First-principles data

## monolayer boron phosphide on a polar monolayer of CuInP2Se6, 2×2 on 1×1 cells, the polar layer strained to fit, the polar layer's dipole away from boron phosphide, which lies on its side without the Cu
r²SCAN+rVV10 results
remark: not checked against measurements
valence band offset (boron phosphide's edge minus the polar layer's): 0.527 eV
valence band edge of boron phosphide relative to the vacuum below the polar layer: -5.047 eV
conduction band offset (boron phosphide's edge minus the polar layer's): 0.256 eV
conduction band edge of boron phosphide relative to the vacuum below the polar layer: -3.946 eV

## monolayer ZrS2 on a polar monolayer of α-In2Se3-type In2Te3, 2×2 on √3×√3 cells, rotated by 30°, the polar layer strained to fit, the polar layer's dipole away from ZrS2, which lies on its sixfold side
rev-vdW-DF2 results
remark: not checked against measurements
valence band offset (ZrS2's edge minus the polar layer's): -0.916 eV
valence band edge of ZrS2 relative to the vacuum below the polar layer: -5.484 eV
conduction band offset (ZrS2's edge minus the polar layer's): -0.306 eV
conduction band edge of ZrS2 relative to the vacuum below the polar layer: -4.388 eV

## monolayer boron phosphide on a polar monolayer of α-In2Se3-type Ga2Se3, 2×2 on √3×√3 cells, rotated by 30°, the polar layer strained to fit, the polar layer's dipole towards boron phosphide, which lies on its fourfold side
r²SCAN+rVV10 results
remark: not checked against measurements
valence band offset (boron phosphide's edge minus the polar layer's): -0.536 eV
valence band edge of boron phosphide relative to the vacuum below the polar layer: -6.710 eV
conduction band offset (boron phosphide's edge minus the polar layer's): -0.831 eV
conduction band edge of boron phosphide relative to the vacuum below the polar layer: -5.637 eV